With r²SCAN, we obtain for the (10-10) face of wurtzite magnesium telluride in P63mc (16.0 Å film) an ionization potential (IP) of 6.11 eV.
With HSE06@PBE, we obtain for a nanosheet of Sn2Ge2Se5S3 (remark: doubtful) an ionization potential (IP) of 6.44 eV.
Calculations on a sheet of Hf2ZrS2Se4 in Cm (1 layer) with optB88-vdW yield an ionization potential (IP) of 6.11 eV.
With DFT-LDA, we obtain for the (001) face of Al4SiO8 in C2/m (14.8 Å film) an ionization potential (IP) of 6.88 eV.